Calculated properties

Formula; System; Method; Remark; ΔEB(Zn 2p3/2) relative to the substrate line [eV]; Zn 2p3/2 BE shift from the substrate line (initial-state part only) [eV]; Zn 2p3/2 final-state shift vs. the substrate line [eV]
fluorinated hexagonal (wurtzite) ZnO(10-10) with a surface F density of 11.9 nm⁻²; "surface Zn atom (bonded to O and 2 F, and to 2 F of the adsorbate; 2.6 Å below the adsorbate-free surface's top heavy atom) beside intact adsorbed MoF6, coverage 0.75 per nm²"; r2SCAN ΔSCF on r2SCAN+rVV10 geometries; "its lab check passed, but had no case like this; the surface is metastable, as it has a lower form; partly dissociated, with a bond stretched by over 18%; at best metastable, as a reacted form is lower; a bond of the surface opens"; 1.21; 0.47; 0.74